We ran r²SCAN on an InRu/HfSiO4 gate stack (remark: a learned potential made the glass) and found that its electrode work function (WF) after interface cleavage is 4.124 eV and its work of adhesion W_ad for rigid separation is 0.321 J/m2.

When a crystalline MoV/HfO2 gate stack, with 4.5 interfacial O atoms per nm² is calculated with r²SCAN (remark: a learned potential made the glass), the electrode work function (WF) after interface cleavage is 5.087 eV and the work of adhesion W_ad for rigid separation is 2.916 J/m2.

When a Ru3Co/ZrO2 gate stack is calculated with r²SCAN (remark: a learned potential made the glass), the electrode work function (WF) after interface cleavage is 4.557 eV and the work of adhesion W_ad for rigid separation is 2.131 J/m2.

We ran r²SCAN on crystalline MoWN2 on amorphous HfO2 with 2 O/nm² between them (remark: a learned potential made the glass) and found that its electrode work function (WF) after interface cleavage is 4.854 eV and its work of adhesion W_ad for rigid separation is 3.463 J/m2.

When Zn3W on amorphous ZrO2 is calculated with r²SCAN (remark: a learned potential made the glass), the electrode work function (WF) after interface cleavage is 4.116 eV and the work of adhesion W_ad for rigid separation is 1.017 J/m2.

When crystalline IrRu on amorphous Al2O3 with 7 O/nm² between them is calculated with r²SCAN (remark: a learned potential made the glass), the electrode work function (WF) after interface cleavage is 6.277 eV and the work of adhesion W_ad for rigid separation is 1.387 J/m2.

We ran r²SCAN on a crystalline Zr3HfN4/Al2O3 gate stack, with 7 interfacial O atoms per nm² (remark: a learned potential made the glass) and found that its electrode work function (WF) after interface cleavage is 4.787 eV.

When a crystalline Ti3ZrN4/Al2O3 gate stack, with 7 interfacial O atoms per nm² is calculated with r²SCAN (remark: a learned potential made the glass), the electrode work function (WF) after interface cleavage is 5.512 eV.

We ran r²SCAN on a crystalline Ti3Hf/HfO2 gate stack, with 2 interfacial O atoms per nm² (remark: a learned potential made the glass) and found that its electrode work function (WF) after interface cleavage is 3.859 eV and its work of adhesion W_ad for rigid separation is 4.414 J/m2.

When a largely disordered La3Pt/ZrO2 gate stack is calculated with r²SCAN (remark: a learned potential made the glass), the electrode work function (WF) after interface cleavage is 2.721 eV and the work of adhesion W_ad for rigid separation is 4.455 J/m2.

We ran r²SCAN on an Y3Ag/Al2O3 gate stack (remark: a learned potential made the glass) and found that its electrode work function (WF) after interface cleavage is 3.026 eV.

When an Ir3Mo/ZrO2 gate stack is calculated with r²SCAN (remark: a learned potential made the glass), the electrode work function (WF) after interface cleavage is 4.705 eV and the work of adhesion W_ad for rigid separation is 2.513 J/m2.

We ran r²SCAN on a largely disordered IrLu/HfO2 gate stack, with 7 interfacial O atoms per nm² (remark: a learned potential made the glass) and found that its electrode work function (WF) after interface cleavage is 3.942 eV.

We ran r²SCAN on a Pt3Sr/HfO2 gate stack (remark: a learned potential made the glass) and found that its electrode work function (WF) after interface cleavage is 2.601 eV and its work of adhesion W_ad for rigid separation is 2.234 J/m2.

When a crystalline Ti3ZrC4/Al2O3 gate stack is calculated with r²SCAN (remark: a learned potential made the glass), the electrode work function (WF) after interface cleavage is 4.216 eV and the work of adhesion W_ad for rigid separation is 1.320 J/m2.

When an Al3La/HfO2 gate stack is calculated with r²SCAN (remark: a learned potential made the glass), the electrode work function (WF) after interface cleavage is 2.790 eV and the work of adhesion W_ad for rigid separation is 2.305 J/m2.

When a Re3Zr/HfO2 gate stack is calculated with r²SCAN (remark: a learned potential made the glass), the electrode work function (WF) after interface cleavage is 3.550 eV and the work of adhesion W_ad for rigid separation is 3.180 J/m2.

We ran r²SCAN on a largely disordered AlZr/ZrO2 gate stack, with 4.5 interfacial O atoms per nm² (remark: a learned potential made the glass) and found that its electrode work function (WF) after interface cleavage is 3.645 eV.

We ran r²SCAN on largely disordered MgPt on amorphous Al2O3 with 4.5 O/nm² between them (remark: a learned potential made the glass) and found that its electrode work function (WF) after interface cleavage is 3.900 eV.

We ran r²SCAN on a CaZr/ZrO2 gate stack (remark: a learned potential made the glass) and found that its electrode work function (WF) after interface cleavage is 2.966 eV and its work of adhesion W_ad for rigid separation is 3.605 J/m2.

We ran r²SCAN on a largely disordered LaPt/ZrO2 gate stack, with 4.5 interfacial O atoms per nm² (remark: a learned potential made the glass) and found that its electrode work function (WF) after interface cleavage is 3.161 eV.

We ran r²SCAN on a crystalline AlNb/ZrO2 gate stack (remark: a learned potential made the glass) and found that its electrode work function (WF) after interface cleavage is 4.101 eV and its work of adhesion W_ad for rigid separation is 2.861 J/m2.

When a Rh3Cr/Al2O3 gate stack is calculated with r²SCAN (remark: a learned potential made the glass), the electrode work function (WF) after interface cleavage is 4.558 eV and the work of adhesion W_ad for rigid separation is 1.651 J/m2.

When V3Co on amorphous HfO2 is calculated with r²SCAN (remark: a learned potential made the glass), the electrode work function (WF) after interface cleavage is 3.864 eV and the work of adhesion W_ad for rigid separation is 3.518 J/m2.

We ran r²SCAN on a crystalline Tc/Al2O3 gate stack, with 7 interfacial O atoms per nm² (remark: a learned potential made the glass) and found that its electrode work function (WF) after interface cleavage is 5.740 eV and its work of adhesion W_ad for rigid separation is 1.631 J/m2.

We ran r²SCAN on a largely disordered PdSc/HfSiO4 gate stack (remark: a learned potential made the glass) and found that its electrode work function (WF) after interface cleavage is 3.089 eV and its work of adhesion W_ad for rigid separation is 2.872 J/m2.

We ran r²SCAN on a crystalline Nb3TaN4/HfO2 gate stack (remark: a learned potential made the glass) and found that its electrode work function (WF) after interface cleavage is 2.920 eV and its work of adhesion W_ad for rigid separation is 2.344 J/m2.

When a Cd3In/ZrO2 gate stack is calculated with r²SCAN (remark: a learned potential made the glass), the electrode work function (WF) after interface cleavage is 3.873 eV and the work of adhesion W_ad for rigid separation is 0.452 J/m2.

When a crystalline W3Pb/HfO2 gate stack is calculated with r²SCAN (remark: a learned potential made the glass), the electrode work function (WF) after interface cleavage is 4.046 eV and the work of adhesion W_ad for rigid separation is 1.619 J/m2.

We ran r²SCAN on largely disordered Zr3Ti on amorphous ZrO2 with 4.5 O/nm² between them (remark: a learned potential made the glass) and found that its electrode work function (WF) after interface cleavage is 3.447 eV.

When Ir3Os on amorphous ZrO2 is calculated with r²SCAN (remark: a learned potential made the glass), the electrode work function (WF) after interface cleavage is 5.054 eV and the work of adhesion W_ad for rigid separation is 1.962 J/m2.

When a TlV/HfO2 gate stack is calculated with r²SCAN (remark: a learned potential made the glass), the electrode work function (WF) after interface cleavage is 3.692 eV and the work of adhesion W_ad for rigid separation is 0.576 J/m2.